Simulation summary

We ran r2SCAN+rVV10 on tetragonal SrLuCuCoO$_{5}$ (space group P4mm) and found that its net spin moment is 0.00 μB per atom. We ran DFT-r2SCAN on monoclinic NiOsSb$_{4}$ (space group P2/m) (remark: the magnetic order is undecided) and found that its net spin moment is 0.00 μB per atom.